* clean (101̄0)-oriented GaN surface, surface Ga atom (bonded to 3 N, and to S of the adsorbate; 0.1 Å above the adsorbate-free surface's top heavy atom) beside reacted H2S (split into SH (on Ga) and H (on N)), areal coverage of 1.01 per square nanometer: r2SCAN+rVV10 (remark: other products may be lower) smallest bond length d(Ga–N) 1.95 angstrom, Ga-N bond length (max) 1.96 angstrom, distance from surface Ga to the bonded S atom of the adsorbate 2.23 angstrom